{"compound": "GaNiY2", "space_group": "P4/mmm, tetragonal", "method": "r2SCAN meta-GGA", "absorption cross section per unit volume of a small sphere in water from 400 to 700 nm [μm²/μm³]": 16, "absorption cross section per unit volume of a small sphere in water from 700 to 1350 nm [μm²/μm³]": 6.8}